With PBE+D3(BJ), we obtain for MoSeTe (P-6m2) a hole mass (harmonic mean over directions) of 0.792 m_e, a shear modulus (Hill average) of 40.77 GPa, a Young's modulus (Hill average) of 97.04 GPa, an elastic constant C11 of 160.4 GPa and an elastic constant C12 of 35.06 GPa.
With GGA-PBEsol, we obtain for LaCoP3 (C2/m) a density of states within about 0.2 eV of the Fermi level of 0.613 states/eV per atom, a spin polarisation near the Fermi level of 0.33 % and a largest spin moment on one atom of 0.450 μB.
Calculations on InGaAlSb3 (Cm) with MACE-MPA-0 (machine-learned potential) yield a formation energy of -0.15 eV/atom.
With TPSS, we obtain for BaNi2As2O8 (R-3) a magnetic moment of 0.00 μB/atom.